Simulation summary

* Y2Sc2AlInN6 (space group P2/m): MACE-MPA-0 (machine-learned potential) (remark: doubtful: the cell and its end members may not have kept one structure) mixing energy relative to YScInN3 and YScAlN3 in the P2/m structure 38.95 meV per atom